NbPt$_2$Ti$_5$ (P$\bar{4}$m2), (0 0 1) face, top layer Ti$_2$Pt, then Nb | DFT-r2SCAN | work function Φ: 4.2 eV
PtTm$_2$ (Pnma), (1 0 0) face, top layer Tm, then Pt | DFT-r2SCAN | work function Φ: 2.9 eV
AsAuCa (P6$_3$/mmc), (0001) face, top layer a half layer of Ca, then AuAs | DFT-r2SCAN | work function Φ: 1.6 eV
PdSr$_2$Zn (R3m), (0001) face, top layer Sr, then PdZn | r²SCAN+rVV10 | work function Φ: 2.7 eV
CInNbTa (P$\bar{6}$m2), (10$\bar{1}$1) face, top layer In, then Ta | DFT-r2SCAN | work function Φ: 4.0 eV
Al$_3$Ge$_2$La$_3$Pd (P$\bar{6}$2m), (11$\bar{2}$0) face, top layer Al, then 2 La | DFT-r2SCAN | work function Φ: 2.3 eV
Co$_4$Ni$_3$ (Immm), (0 0 1) face, top layer a half layer of Co, then Ni, Co and Co | DFT-r2SCAN | work function Φ: 4.5 eV
AsCu$_3$S$_2$Se$_2$ (Fmm2), (1 0 0) face, top layer CuAsSe$_2$, then Cu$_2$S$_2$ | DFT-r2SCAN | work function Φ: 5.6 eV
Fe$_{12}$Hf$_2$P$_7$ (P$\bar{6}$), (11$\bar{2}$0) face, top layer Fe, then Fe$_2$P | DFT-r2SCAN | work function Φ: 4.2 eV
NbO$_{12}$Ti$_5$ (C2/m), (1 1 $\bar{1}$) face, top layer 3 O, then 3 Ti | DFT-r2SCAN | work function Φ: 5.3 eV
Pd2Si (Pnma), (001) surface, ending in Pd over Si | DFT-r2SCAN | work function Φ: 4.5 eV [observed: Pd2Si (P-62m): work function = 5.1 eV]
Zr3TiZn8 (R3m), (10-11) surface, ending in Zn over Zr, 3 Zn, Zr, Zn and Ti | DFT-r2SCAN | work function Φ: 4.1 eV
Co$_2$C (dicobalt carbide) (Pnnm), (0 1 0) face, top layer Co, then C | DFT-r2SCAN | work function Φ: 4.1 eV
tetragonal perovskite SRO (I4/mcm), (1 1 0) face, top layer O, then Ru$_2$O$_2$ | DFT-r2SCAN | work function Φ: 4.8 eV [observed: SrRuO3 (Pnma): work function = 5.3 eV]
Ag$_2$BaSSe$_3$V (P1), (1 $\bar{1}$ 1) face, top layer SeS, then BaAg$_2$V | r²SCAN+rVV10 | work function Φ: 5.1 eV
bct triiron boride, (1 0 1) face, top layer a half layer of Fe, then B | DFT-r2SCAN | work function Φ: 4.2 eV